DFT results

- antifluorite magnesium plumbide: HSE06 + spin-orbit coupling thermopower of the undoped material at 300 K assuming DOS-proportional scattering 21 uV/K, thermopower of the undoped material at 600 K assuming DOS-proportional scattering 28 uV/K, thermopower of the undoped material at 900 K assuming DOS-proportional scattering 22 uV/K
- BiP<sub>5</sub> (bismuth phosphide) [No. 11]: r2SCAN + spin-orbit coupling (remark: The undoped crystal's own electrons and holes change the coefficient by 10 μV/K or more up to 10²⁰ per cm³ at 300 K, up to 10²⁰ at 600 K and up to 10²⁰ at 900 K, and the second set's often at heavier doping and lower temperature too. Those values, of which some even have their sign reversed, hang on the overlap, and on giving electrons and holes the same relaxation time. r2SCAN can close a real gap. HSE06 gives these bands no gap) thermopower of the undoped material at 300 K assuming DOS-proportional scattering 9 uV/K